Q: What does r2SCAN molecular dynamics give for the recoil ejection of F from the surface of HF-modified a-InGaZnO4 (6.0 HF per nm² added to the bare surface) (out-of-plane outward kick to F, recoil energy 6.129 eV, surface bonds 1 F-Zn and 1 F-In, 0.38 Å below the highest atom, 1.16 nm² cell, T 0 K, one MD run) (remark: the fragment may still share charge with the slab where its flight was stopped; a learned potential made the glass)?
A: The force on fluorine directed back towards the surface at 6.98 fs is 2.16 eV/Å, the force on fluorine directed back towards the surface at 14.68 fs is 2.16 eV/Å, the force on fluorine directed back towards the surface at 21.92 fs is 1.80 eV/Å, the force on fluorine directed back towards the surface at 30.92 fs is 1.22 eV/Å, the force on fluorine directed back towards the surface at 41.42 fs is 0.71 eV/Å and the force on fluorine directed back towards the surface at 53.42 fs is 0.45 eV/Å.

Task: estimate the PBEsol on HSE06 geometries result for a Zr–Li defect pair (Zr_Si–Li_i) in alpha-quartz silicon dioxide (charge 0, spin 1/2, about C2 symmetry, nucleus: O with 1 Si at 1.59 Å and 1 Zr at 1.95 Å, 1.95 Å from the atom with the most spin, mean of 2 alike).
Answer: ¹⁷O hyperfine coupling (A_xx + A_yy + A_zz)/3 1.01 MHz, anisotropic part b of the ¹⁷O hyperfine interaction (A∥ = a_iso + 2b) -1.35 MHz, ¹⁷O C_Q -2.22 MHz and Voronoi spin population of the atom 0.032 electrons

Task: estimate the r²SCAN result for Hf0.5Zr0.5O2 (polar orthorhombic, No. 29) doped with La on 6.25% of cation sites and H on 3.12% of anion sites (0 GPa, Hf15Zr15La2O62H2 quasirandom supercell, single configuration) (remark: not checked against measurements).
Answer: lattice parameter a 5.292 angstrom, b-axis lattice constant 5.081 angstrom and lattice constant c 5.115 angstrom

Task: estimate the r²SCAN result for a C–vacancy defect pair (C_O–v_O) in alpha-aluminium oxide (space group R-3c, #167) (spin state with total moment 1 μB for defect charge -1 and 0 μB for defect charge -2, metastable form of the defect at charge -1) (remark: this method missed its lab check).
Answer: (-/2-) CTL above the VBM 4.12 eV and (-/2-) CTL below the CBM 3.03 eV

Task: estimate the LAK on r2SCAN geometries result for ZnSe (F-43m) with 6.25% of the Se atoms replaced by I (1.4×10²¹ cm⁻³) (periodically doped with neutral impurities, r2SCAN cell parameters from before doping, excluding SOC) (remark: not checked against measurements).
Answer: VBM shift upon doping, with host-core alignment -0.079 eV, spectral weight retained by the valence band edge 96 %, iodine character of the valence band edge 3.2 %, E_C(doped) − E_C(undoped) with the host cores aligned -0.026 eV, retained spectral weight at the conduction band minimum (CBM) 96 % and I character at the bottom of the conduction band 1.7 %

Task: estimate the ωB97X-D3(BJ) result for TiBr4 + TiCl4 → TiBr3Cl + TiBrCl3 (gas-phase ligand exchange).
Answer: new Ti–Cl bond length in the first product 2.15 angstrom, Ti–Cl Mayer bond order in the first product (new bond) 1.23, Hirshfeld charge q(Ti) in the first product 0.33 e, d(Ti–Br) of the new bond in the second product 2.30 angstrom, Ti-Br Mayer BO (bond formed, product 2) 1.21 and Hirshfeld partial charge q(Ti) in the second product 0.39 e

Task: estimate the HSE06 result for an O atom (bonded to 1 H at 0.99 Å, 1 Al at 1.75 Å and 1 In at 2.17 Å; bonded to the added H; 0.7 Å into the amorphous In3GaZn2O8 from the interface) at an O vacancy with added H (charge +3; 1.2 Å into the amorphous In3GaZn2O8 from the interface) in a stack of amorphous Al2O3 film on amorphous In3GaZn2O8 (remark: one small model of the interface; includes a wider rearrangement of the stack; atoms move off their sites; the passivant doesn't stay bonded at the defect).
Answer: q_O (IAO, ground state) -0.78 e

Q: What does HSE06 give for an O vacancy with added NH near the interface of amorphous SiO2 on amorphous InGaZnO4 (0.7 Å into the amorphous InGaZnO4 from interface 2) (remark: one site in one model; the passivant doesn't stay bonded at the defect; this method missed its lab check)?
A: The 14N isotropic hyperfine interaction at the main spin-bearing atom, charge state +1 is 37.6 MHz.

Task: estimate the optB86b-vdW on r2SCAN geometries result for vacancy-mediated migration of Rh in TiN (titanium mononitride) (space group Fm-3m, #225) (substituting for N, as a complex with a vacant N site) (remark: the same calculation in r2SCAN missed its lab check).
Answer: E_a for diffusion at constant c_v 3.32 eV

Task: estimate the r²SCAN result for interstitial Na at the perfect basal screw dislocation in ZnO (zinc(II) oxide) (space group P6_3mc, #186) (Burgers vector 1/3⟨11-20⟩, line along ⟨11-20⟩, core structure: shuffle set, in the middle of a six-membered ring, one defect per 12.9 Å of line).
Answer: Na nearest-neighbour distance at the dislocation core (q = +1) 2.07 angstrom, Löwdin Q(Na), core site, charge state +1 0.67 e, distance of the lowest-energy site from the dislocation core centre, charge state +1 1.3 angstrom and percentage excess in Voronoi volume, in the pristine core, at its preferred site in charge state +1 -0.7 %

Q: What does LAK on r2SCAN geometries give for a Zn atom (bonded to 4 O; 3.45 Å from the defect) at interstitial H (charge +1; as a hydroxyl; nearest metals Zn at 2.3 Å, Zn at 2.5 Å, Ga at 2.6 Å, Zn at 2.8 Å and Zn at 2.9 Å) in non-crystalline Ga-Zn oxide of metal composition Ga:Zn = 1:2 (remark: such values missed their lab check; a learned potential made the glass)?
A: The QCC C_Q for Zn-67 is 21.6 MHz.

Q: What does HSE06 give for a Ti–N defect pair (Ti_Hf–N_i) in monoclinic hafnium dioxide (space group P2_1/c, #14) (spin state with total moment 0 μB for defect charge +3 and 1 μB for defect charge +2, metastable form of the defect at charge +3) (remark: such values missed their lab check)?
A: The lattice relaxation energy in charge state +3, starting from the relaxed structure of charge state +2 is 1.35 eV, the Huang–Rhys factor for lattice relaxation after the charge-state change +2 → +3, evaluated in charge state +3 is 31, the accepting-mode phonon energy ħΩ for charge state +3, along the +3/+2 configuration coordinate is 39 meV, the lattice relaxation energy in charge state +2, starting from the relaxed structure of charge state +3 is 1.43 eV, the Huang–Rhys factor for lattice relaxation after the charge-state change +3 → +2, evaluated in charge state +2 is 33 and the accepting-mode phonon energy ħΩ for charge state +2, along the +3/+2 configuration coordinate is 38 meV.